At the r2SCAN+rVV10 level, BaB2S in P4/nmm shows a shear modulus of 45 GPa and a Young's modulus E of 110 GPa. At the r2SCAN level, Ti9C7Bi2 in P-3m1, trigonal shows a shear modulus of 98 GPa and a Young's modulus E of 246 GPa. At the r2SCAN level, MgGa2SiP4 in I-4, tetragonal shows a shear modulus of 46 GPa and a Young's modulus E of 117 GPa. At the r2SCAN level, SrCa2GeS4 in P3m1, trigonal shows a shear modulus of 29 GPa and a Young's modulus E of 73 GPa.